First-principles data

formula & symmetry & case & method & remark & result \\
\hline
Ir4Co & R-3m & - & r2SCAN & - & N(E) within ~0.2 eV of E_F 0.939 states/eV per atom; spin polarization around the Fermi energy -15.13 %; maximum spin magnetic moment on a single atom 1.944 Bohr magnetons \\
CoSc₂As & Amm2 & - & MACE-MPA-0 (machine-learned potential) & - & average volume per atom 17.5 Å³/atom \\
Ga₂Al₆P₆BiSb & Cm & at 0.5 GPa & PBEsol & doubtful: the average over energy may be far from the value at the Fermi level itself, and can even change the other way & N(E) within ~0.4 eV of E_F 0.123 states/eV per atom \\
Al₂InNAs₂ & P3m1 & - & r2SCAN-L & - & N(E) within ~0.4 eV of E_F 0.104 states/eV per atom \\